Calculations on a complex of scandium substituting for hafnium and nitrogen substituting for oxygen in hafnia in Pca2₁, No. 29 (charge +3, spin 1/2, on the O site with 3 Hf at a mean 2.10 Å, about C1 symmetry, nucleus: Sc with 6 O at 1.96 to 2.27 Å and 1 N at 2.29 Å, part of the defect, 2.29 Å from the atom with the most spin) with PBEsol on HSE06 geometries (remark: not checked against measurements; the electron may be partly the host's own) yield an e²qQ/h of ⁴⁵Sc of -32.4 MHz.
Calculations on a complex of scandium substituting for aluminum and beryllium substituting for aluminum in wurtzite aluminum nitride (charge +1, spin 1, about C1 symmetry, nucleus: Sc with 4 N at 2.02 to 2.14 Å, part of the defect, 3.77 Å from the atom with the most spin) with PBEsol on HSE06 geometries (remark: not checked against measurements; not a gapped ground state in this method) yield an e²qQ/h of ⁴⁵Sc of -12.0 MHz.
With PBEsol on HSE06 geometries, we obtain for a complex of a nitrogen vacancy defect and scandium substituting for gallium in wurtzite gallium nitride in P6₃mc, No. 186 (charge -1, spin 1, about Cs symmetry, nucleus: Sc with 3 N at 2.11 to 2.13 Å, part of the defect and with the most spin) (remark: not checked against measurements; the ground state is unsure; the sign means little, as η is near 1) an e²qQ/h of ⁴⁵Sc of -9.10 MHz.
Calculations on F on O's site next to Sc on Hf's site in HfZrO4 in Pc (polar orthorhombic phase, Hf and Zr in alternate (001) planes, charge +1, spin 1/2, on the O site with 2 Hf and 1 Zr at a mean 2.11 Å, about C1 symmetry, nucleus: Sc with 6 O at 2.07 to 2.25 Å and 1 F at 2.15 Å, part of the defect, 2.25 Å from the atom with the most spin) with PBEsol on HSE06 geometries (remark: not checked against measurements; a lower, rearranged state exists) yield an e²qQ/h of ⁴⁵Sc of 15.3 MHz.
Calculations on a complex of scandium substituting for magnesium and scandium substituting for magnesium in rock-salt magnesium oxide (charge 0, spin 1, about D2h symmetry, nucleus: Sc with 6 O at 2.17 to 2.25 Å, part of the defect and with the most spin, mean of 2 alike) with DD-PBE0 on HSE06 geometries (remark: not checked against measurements; the sign means little, as η is near 1) yield an e²qQ/h of ⁴⁵Sc of 4.74 MHz.